Calculated properties

Compound, Case, Theory, Remark, Result
the gas-phase dissociation PMe2(OiPr) → PMe2 + OiPr, -, r²SCAN-D4//ωB97X-D3(BJ), not checked against measurements, bond dissociation energy D_0 3.38 eV
bixbyite Y2O3, "pair made of substitutional F on the O site and substitutional Si on the Y site, charge +2, C1 symmetry, local vibrational mode: the 3rd highest of 4, mainly a stretch of O-Si", RPBE at r²SCAN's lattice, "its lab check passed, but had no case like this", harmonic wavenumber ν̃ 738 cm⁻¹
the reaction Rh(C2H4)2(Cp)* → Rh(C2H4)2* + (Cp)* on Rh(111) precovered with 7.6 CO per nm², 1.57 nm² cell, RPBE//rev-vdW-DF2, the clean surface's value is doubtful; DFT didn't follow the whole path, "change in apparent activation energy relative to the clean surface, both measured from the gas phase 0.26 eV"
interstitial hydrogen near the interfaces of Si3N4 with the two polar faces of GaN, "5.0 Å deep in amorphous Si3N4, from the Ga-face GaN(0001) interface (no. 1), bonded to 1 N (charge +1) or 1 Si (charge -1), EF at the GaN valence-band edge, referred to H2 molecules", r²SCAN, one site in one model; its depth differs with its charge; not checked against measurements, "formation energy, charge state +1 -2.02 eV"